PtCoFe2(010) surface (space group Immm), 8.5 Å film by PET-OMat-S (machine-learned potential) → surface energy σ 1.9 J m⁻²
silicon dioxide (space group P21) by PBEsol → theoretical largest eigenvalue gap in the neighborhood of the Fermi level 5.575 eV, theoretical HOMO-LUMO gap 5.575 eV; vs experiment: SiO2 (amorphous, fused silica): band gap = 9.0 eV (298 K)
ordered Sn0.5Ge0.5Te(010) surface (space group Cm), 6.4 Å film by PBEsol → CBM depth below vacuum 4.2 eV
strontium hexaboride (space group Pm-3m), point defect Na_Sr, 1 in 8 by PET-MAD-S 1.6 (machine-learned potential) → substitution energy E_sub 2.6 eV
cobalt ditelluride, (010)-oriented slab, about 9 Å thick, with Se for the outermost Te by PBE → net spin moment 0.1 μB per atom
InLiAsCl(11-20) surface (space group R3m), 8.4 Å film by MACE-MPA-0 (machine-learned potential) → surface energy σ 0.4 J m⁻²
ordered NbAs0.75P0.25 (space group Cm) by PBEsol → ΔH_f -0.8 eV per atom
Al2SeS (space group R3m), sheet, 3 layers by PBEsol (remark: doubtful) → CBM depth below vacuum 4.2 eV
tin(IV) selenide, free-standing 2D crystal by BLYP → ionization energy 6.0 eV
wurtzite zinc(II) sulfide(11-20) surface (space group P63mc), 5.7 Å film by PBEsol+D3(BJ) → theoretical bandgap 2.8 eV; vs experiment: bulk ZnS (2H, P63mc): band gap = 3.91 eV (2 K, gap at Gamma)
TaAlPbBaO6 (space group I-4m2), point defect N_O, 1 in 18 by r²SCAN+rVV10 → theoretical largest eigenvalue gap in the neighborhood of the Fermi level 2.149 eV, theoretical HOMO-LUMO gap 0.000 eV
α-silver gallium oxide(11-20) surface (space group R-3m), 9.0 Å film by PBEsol+D3 → CBM depth below vacuum 4.6 eV
MnAu (space group Pm-3m), neutral point defect V_Au, 32-atom cell by r2SCAN → density of states within about 0.4 eV of the Fermi energy 0.442 states/eV per atom, cell spin magnetic moment 0.000 Bohr magnetons, largest local spin magnetic moment μ_spin 4.152 Bohr magnetons
VTiSi4 (space group F222) by LDA (remark: doubtful: it includes the strain energy of another functional's geometry) → ΔH_f -0.6 eV per atom
Sn4CuAu3(100) surface (space group C2/m), 16.1 Å film by PBEsol → surface energy σ 1.0 J m⁻²
zinc-blende boron arsenide(110) surface, 15.2 Å film by r2SCAN → ionization energy 5.3 eV
TiSnSe4O12 (space group P-1) by SevenNet-0 (machine-learned potential) → mean atomic volume 16 Å³ per atom
C3Si (space group P-4m2), neutral C-on-Si antisite, under +1% of biaxial strain in the (001) plane, 32-atom cell, Si-rich by PBE+D3 (remark: doubtful: it includes the strain energy of another functional's geometry) → formation energy 0.1 eV
AgTi2(001) surface (space group I4/mmm), 17.8 Å film by PBE+rVV10L (remark: doubtful: it includes the strain energy of another functional's geometry) → surface energy σ 2.9 J m⁻²
NbSi2 (space group P3212), neutral Nb vacancy, 27-atom cell, Nb-rich by r2SCAN (remark: doubtful: it includes the strain energy of another functional's geometry) → formation energy 4.3 eV
IrMnSi(010) surface (space group Pnma), 7.7 Å film by PBE → E_vac − E_F 4.7 eV
ordered Ga0.8Al0.2P0.8As0.2 (space group Imm2) by PET-OMat-S (machine-learned potential) → K_0 73 GPa
WMoN2 (space group P3m1), V substituting for W (site 2 of 3), 16.7% V by PBE → length of lattice vector a 2.951 Å, c 18.77 Å, average distance from the dopant site to its 4 nearest neighbors 1.887 Å, relative change in volume per atom -0.662 %
CdHgSSe (space group Pmm2), P substituting for S, 1 in 8 by PBEsol (remark: doubtful) → cell spin magnetic moment 0.440 Bohr magnetons, largest local spin magnetic moment μ_spin 0.052 Bohr magnetons
CdPbSeTe (space group R3m) by r2SCAN → ΔH_f -0.5 eV per atom
Al4Ag3 (space group I4/mmm), point defect Au_Ag (next to 12 Ag), 1 in 15 by r²SCAN+D3(BJ)-ATM (remark: doubtful: it includes the strain energy of another functional's geometry) → substitution energy E_sub -0.2 eV
PdPt3 (space group Pm-3m) by LDA → density of states within about 0.2 eV of the Fermi energy 1.897 states/eV per atom
A15 GaMo3, point defect Zn_Ga, 25% Zn by r2SCAN → density of states within about 0.4 eV of the Fermi energy 0.415 states/eV per atom
B4 magnesium selenide(10-10) surface, 11.0 Å film by PET-MAD-S 1.6 (machine-learned potential) → surface energy σ 0.5 J m⁻²
beta-tungsten by PBE+rVV10L → density of states within about 0.4 eV of the Fermi energy 0.436 states/eV per atom
AlCu2Ti(110) surface (space group P4mm), 4.1 Å film by PBE → surface energy σ 1.4 J m⁻²
PtSnTe4 (space group P2/m), point defect In_Sn, 1 in 4 by PBE+D3(BJ) → substitution energy E_sub -0.1 eV